DFT results

| Formula | Symmetry | Case | Functional | Remark | Result |
|---|---|---|---|---|---|
| α-Al2O3 | - | hydrogen substitutional on oxygen, charge -1, H relaxed off the site, like an interstitial beside a vacancy, no free-carrier scattering, 1e20 defects/cm³, averaged over directions | PBEsol (partly with r2SCAN force constants) + T-matrix and Boltzmann transport | the same calculation in r2SCAN missed its lab check on dopants that give free carriers; the defect's scattering is probably a little low | reduction of the lattice thermal conductivity at 300 K 23 %; added thermal resistivity at 300 K 8.3 m K/kW |
| GaInO4Zn | R3m | lithium substitutional on gallium | DD-RSH-CAM | the carriers may be the host's own; a charge may not be stable | highest stable charge 2 e |
| amorphous In-Zn mixed oxide with a molar In-to-Zn ratio of 1:5 | - | Zn atom (neighbours O at 1.95, 1.98, 2.01 and 2.26 Å; nearest metal Zn at 2.83 Å; 2.08 Å from the defect) at an O vacancy (charge +1; the missing O was bonded to 2 In and 2 Zn; nearest metals In at 2.0 Å, Zn at 2.1 Å, In at 2.5 Å, Zn at 2.6 Å and Zn at 3.4 Å) | HSE06 on r2SCAN geometries | not checked against measurements; a learned potential made the glass; it may ionize in a larger cell; the isotropic part lacks core polarization; this form is never the stable one in HSE06 | isotropic ⁶⁷Zn hyperfine coupling 15.5 MHz; principal ⁶⁷Zn hyperfine value (smallest in size) 14.1 MHz; principal ⁶⁷Zn hyperfine value (middle in size) 14.9 MHz; principal ⁶⁷Zn hyperfine value (largest in size) 17.6 MHz |
| gaseous VO(OMe)2 | - | name: dimethoxooxovanadium | ωB97X-D3(BJ) | - | zero-point energy 2.375 eV |
| Mo_3 on ML 1T-SnS2 | - | lowest form found, unreacted with the surface | rev-vdW-DF2 | the same calculation in r2SCAN+rVV10 missed its lab check; a much lower form may have been missed; rests on an intact structure that is metastable against reacting with the surface; the flat form isn't level | binding energy per atom against isolated adatoms (positive if bound) -0.29 eV; energy per atom relative to the bulk metal 2.16 eV; binding energy per atom against free atoms (positive if bound) 4.60 eV |
| dissociation of adsorbed CF2 into adsorbed CF and F on C-precovered Ru(0001) (3.9 C atoms per nm²) | - | 1.02 nm² cell | rev-vdW-DF2 | this method missed its lab check on clean surfaces' barriers; the search may have missed a lower arrangement of the layer | activation barrier from the adsorbed reactant 0.22 eV; reverse activation barrier from the separately adsorbed products 0.83 eV; energy of the transition state less that on the clean surface, both relative to the gas 0.20 eV |
| CaCdPd | Pnma | r2SCAN structure, axes b < a < c | r2SCAN + Boltzmann transport with a constant relaxation time | this method missed its lab check on Hall coefficients for a constant mean free path; a component's sign depends on the scattering that is assumed | ordinary weak-field Hall coefficient at 295 K (negative if electron-like) (field along a) 0.297 ×10⁻¹⁰ m³/C; ordinary weak-field Hall coefficient at 295 K (negative if electron-like) (field along b) -1.34 ×10⁻¹⁰ m³/C; ordinary weak-field Hall coefficient at 295 K (negative if electron-like) (field along c) -0.872 ×10⁻¹⁰ m³/C; ordinary weak-field Hall coefficient at 295 K (negative if electron-like) (averaged over directions) -0.639 ×10⁻¹⁰ m³/C |
| free-standing fluorite (Fm-3m) CeO2(111) slab with 5 cation layers | - | with 1 H2O taken up on each face per 51 Å² cell | LDA on r2SCAN+rVV10 geometries | not checked against measurements | energy relative to the bulk cubic (fluorite, Fm-3m) phase and free H2O at 0 K 236.9 meV per cation |